{"formula": "a-W36Si54C10", "case": "amorphized by a melt-quench cycle", "xc": "r2SCAN on PBEsol geometries", "remark": "a learned potential made the glass", "density of states at the Fermi level [states/(eV atom)]": 0.36}